Crystal; Space group; Case; Functional; Remark; Result
Pb₂SeSO₆; #6; -; LDA; doubtful: it includes the strain energy of another functional's geometry; energy of mixing from PbSO3 and PbSeO3 in the P21/m structure -0.273 meV/atom
ordered W₀.₅Mo₀.₅Si₂ (100) surface; #12; 11.8 Å thick layer; WC; -; density of states within about 0.2 eV of the Fermi level 0.436 states/eV per atom
HfTiSi2O8; P1; -; PBE0; -; calculated band gap 6.77 eV
Sn2S3Se; Pm; sheet, 3 layers; LDA; doubtful; ionization energy 6.38 eV